DFT results

bare TiN(100), surface N atom (bonded to 5 Ti, and to Ti of the adsorbate; level with the adsorbate-free surface's top heavy atom) beside the adsorbed product of the step Ti(OiPr)4 → Ti(OiPr)3* + OiPr*, coverage 0.86 per nm²; r2SCAN+rVV10 (remark: not fully relaxed in its magnetic state; the product may have lower forms); shortest bond length N-Ti 2.04 Å; longest bond length N-Ti 2.20 Å; bond length N-Ti (to the adsorbate) 1.95 Å